Calculated properties

interstitial H near the interface of HfO2/SiO2 on Si(110) (0.1 Å into the Si from interface 1, the upper (110) face of Si against SiO2, bonded to 1 O at charge +1, bonded to 1 Si at charge -1) was studied in DFT-HSE06 (remark: one site in one model; one charge is only metastable; its rebonding leaves an atom further out short of a bond; its depth differs with its charge; this method missed its lab check; includes rebonding), where its optical (vertical) transition level ε_opt(0→+1) above the valence band edge of Si equals 0.08 eV, its lattice relaxation energy following the vertical 0 → +1 transition equals 1.06 eV and its mass-weighted structural difference between the equilibrium geometries in charge states +1 and 0 equals 5.4 amu^½ Å.